First-principles data

| Compound | Space group | Theory | Result | experiment |
|---|---|---|---|---|
| HgTaO3 | P-4n2 | r²SCAN | calculated density 9.42 g/cm^3; E_hull (compound itself excluded from the hull) -45 meV/atom; cohesion energy 5.70 eV/atom | - |
| Be6SiO8 | Pmn21 | r²SCAN | calculated density 3.05 g/cm^3; E_hull (compound itself excluded from the hull) 50 meV/atom; cohesion energy 6.29 eV/atom | - |
| CsAgSnTe3 | No. 15 | r2SCAN+rVV10 | calculated density 5.25 g/cm^3; E_hull (compound itself excluded from the hull) 23 meV/atom; cohesion energy 3.00 eV/atom | - |
| Mn3Fe3GaSiB | No. 174 | r²SCAN | calculated density 6.99 g/cm^3; E_hull (compound itself excluded from the hull) 39 meV/atom; cohesion energy 4.40 eV/atom; DOS at the Fermi level 0.53 per eV per atom | - |
| RaVO3 | P63/mmc | r²SCAN | calculated density 7.93 g/cm^3; E_hull (compound itself excluded from the hull) 91 meV/atom; cohesion energy 5.81 eV/atom; DOS at the Fermi level 0.24 per eV per atom | - |
| La4LuBiV6O24 | I-4m2 | r²SCAN | calculated density 5.12 g/cm^3; E_hull (compound itself excluded from the hull) 14 meV/atom; cohesion energy 6.36 eV/atom | - |
| Ta4NbRe3 | P4/mmm | GGA-PBEsol | calculated density 17.47 g/cm^3; E_hull (compound itself excluded from the hull) 17 meV/atom; DOS at the Fermi level 0.33 per eV per atom | - |
| Zn4Se3S | P-43m | r2SCAN+rVV10 | calculated density 5.09 g/cm^3; E_hull (compound itself excluded from the hull) 7 meV/atom; cohesion energy 3.10 eV/atom | - |
| Cs2LiPd3RhTe6 | R-3m | r2SCAN+rVV10 | calculated density 6.38 g/cm^3; cohesion energy 3.58 eV/atom | - |
| RuOs3B4 | No. 187 | HSE | calculated density 14.70 g/cm^3; E_hull (compound itself excluded from the hull) 0 meV/atom | - |
| SiSeS | No. 33 | r²SCAN | calculated density 3.17 g/cm^3; E_hull (compound itself excluded from the hull) 56 meV/atom; cohesion energy 3.97 eV/atom | SiSeS (phase not stated): density 2.63 g/cm³ (orthorhombic, shock-synthesised) |
| Po2Te | No. 164 | optB86b-vdW | calculated density 8.57 g/cm^3; DOS at the Fermi level 0.49 per eV per atom | - |
| SrLa4O6 | No. 12 | r²SCAN | calculated density 6.07 g/cm^3; cohesion energy 6.29 eV/atom; DOS at the Fermi level 0.406 per eV per atom | - |
| LiAlSiS4 | Pnma | r²SCAN | calculated density 2.50 g/cm^3; E_hull (compound itself excluded from the hull) 86 meV/atom; cohesion energy 4.18 eV/atom | - |
| TiNI | No. 129 | r2SCAN+rVV10 | calculated density 4.49 g/cm^3; cohesion energy 5.07 eV/atom; DOS at the Fermi level 0.129 per eV per atom | - |
| Li5Sr2Mg2O2F9 | P21/m | r²SCAN | calculated density 3.49 g/cm^3; E_hull (compound itself excluded from the hull) 37 meV/atom; cohesion energy 4.84 eV/atom | - |
| ordered Ge0.5Si0.5F3 | No. 15 | r2SCAN+rVV10 | calculated density 3.84 g/cm^3; E_hull (compound itself excluded from the hull) 13 meV/atom; cohesion energy 4.69 eV/atom | - |
| CaYPd6B | F-43m | r²SCAN | calculated density 9.00 g/cm^3; cohesion energy 4.91 eV/atom; DOS at the Fermi level 0.23 per eV per atom | - |
| Bi2Sb | Pmma | r2SCAN+rVV10 | calculated density 8.86 g/cm^3; E_hull (compound itself excluded from the hull) 55 meV/atom; cohesion energy 2.56 eV/atom; DOS at the Fermi level 0.30 per eV per atom | Bi2Sb (R-3m): density 8.886 g/cm³ (287.15 K, specific gravity of Bi-Sb alloy) |
| Pd5Zn2In2 | No. 123 | r²SCAN | calculated density 10.55 g/cm^3; E_hull (compound itself excluded from the hull) 51 meV/atom; cohesion energy 3.68 eV/atom; DOS at the Fermi level 0.27 per eV per atom | - |
| Cs3LiZnSe2I2 | I-4m2 | r²SCAN | calculated density 4.61 g/cm^3; E_hull (compound itself excluded from the hull) 19 meV/atom; cohesion energy 2.89 eV/atom | - |
| Ni3ZnGa2 | No. 164 | r²SCAN | calculated density 8.93 g/cm^3; cohesion energy 3.87 eV/atom; DOS at the Fermi level 0.471 per eV per atom | - |
| PaGeSb | No. 129 | GGA-PBEsol | calculated density 9.86 g/cm^3; DOS at the Fermi level 0.65 per eV per atom | - |
| Sr7Sn3O2 | No. 65 | r²SCAN | calculated density 4.88 g/cm^3; E_hull (compound itself excluded from the hull) 99 meV/atom; cohesion energy 3.78 eV/atom; DOS at the Fermi level 0.35 per eV per atom | - |